Computed values

monoclinic CrPAs (100) surface [C2/m, No. 12], 10.9 Å thick film by DFT-PBEsol (remark: doubtful) -> avg. NN distance r_NN 2.344 Å, slab thickness between the outermost nuclei 9.675 Å, shortest nearest-neighbor distance 2.276 Å
tetragonal NaGaSe2 [I4/mcm, No. 140], neutral antisite Na on the Ga sublattice, 32-atom cell, chemical potentials of the pure elements by PET-OMat-S (machine-learned potential) -> E_f 1.6 eV
rhombohedral MgCuO3 [R-3, No. 148], neutral Mg vacancy, 40-atom cell, chemical potentials of the pure elements by SCAN (remark: doubtful: it includes the strain energy of another functional's geometry) -> E_f 8.5 eV
Ge2N2O [Cmc21], neutral Li interstitial, 30-atom cell, from the pure elements by DFT-PBE -> E_f -0.8 eV